Simulation summary

1. Al2Sn (space group No. 139), in the unit cell of Al2Pb: PBE+D3(BJ) average Fermi velocity 12.04 10⁵ m/s
2. FeCoAl2 (space group No. 225): PW91 average Fermi velocity 3.136 10⁵ m/s
3. SiGe (space group No. 194): PBEsol average Fermi velocity 11.66 10⁵ m/s
4. L12 NaPb3: PBE (remark: doubtful) average Fermi velocity 5.981 10⁵ m/s
5. AgAu2 (space group No. 71), biaxially strained by -4.5% in the (001) plane: PBEsol (remark: doubtful) average Fermi velocity 11.70 10⁵ m/s
6. NaCl-type FeN: PBE (remark: not the ground state) average Fermi velocity 2.812 10⁵ m/s, spin polarization P close to the Fermi level -49.72 %
7. MgAu (space group Pm-3m), on the lattice of LiAu: RPBE (remark: doubtful) average Fermi velocity 13.59 10⁵ m/s
8. FeCoCu (space group No. 156), in the unit cell of FeCoPt: PBEsol average Fermi velocity 2.167 10⁵ m/s
9. rhombohedral Sb (space group R-3m), at 8 GPa: PBE average Fermi velocity 6.875 10⁵ m/s
10. Tl3Al (space group No. 187), pressurized to 2 GPa: LDA average Fermi velocity 9.089 10⁵ m/s
11. CoFe (space group R-3m), +0.75% uniaxial strain along [0001]: PBEsol average Fermi velocity 2.728 10⁵ m/s, maximum atom-resolved spin moment 2.350 μ_B, E(ε) − E(0) 0.456 meV/atom, uniaxial stress (tension positive) 2.052 GPa; vs lab value: unstrained CoFe (Pm-3m): ordered moment 2.9 μB (for Fe)
12. MgPb (space group No. 187): LDA+SOC (remark: doubtful) average Fermi velocity 10.64 10⁵ m/s
13. TiWN2 (space group No. 187), pressurized to 4 GPa: PBEsol average Fermi velocity 2.534 10⁵ m/s
14. NiCoO2 (space group No. 166), in the unit cell of PtCoO2: PBEsol average Fermi velocity 1.548 10⁵ m/s, maximum atom-resolved spin moment 0.520 μ_B
15. SnAu (space group No. 194): WC (remark: doubtful) average Fermi velocity 7.893 10⁵ m/s
16. NiAs-type ZrTe: optB86b-vdW (remark: doubtful) average Fermi velocity 3.388 10⁵ m/s